{"compound": "C1 N1 Ta1 V1", "space_group": "Imm2", "method": "GGA-PBEsol", "remark": "without LO-TO splitting", "highest-frequency Γ mode without LO–TO splitting [cm-1]": 658}
{"compound": "B1 Hf1 Ru3", "space_group": "Pm-3m", "method": "r²SCAN", "remark": "without LO-TO splitting", "highest-frequency Γ mode without LO–TO splitting [cm-1]": 638}
{"compound": "delafossite PtCoO2", "system": "+2.4% (0001) biaxial strain", "observed": "unstrained PtCoO2 (delafossite, R-3m): highest zone-centre phonon 728 cm⁻¹ (A1g, highest of Raman-active modes only, Raman scattering)", "method": "GGA-PBEsol", "remark": "without LO-TO splitting", "highest-frequency Γ mode without LO–TO splitting [cm-1]": 708}
{"compound": "chalcopyrite CuBSe2", "space_group": "I-42d", "system": "+3% uniaxial strain along [110]", "method": "GGA-PBEsol", "remark": "without LO-TO splitting", "highest-frequency Γ mode without LO–TO splitting [cm-1]": 587}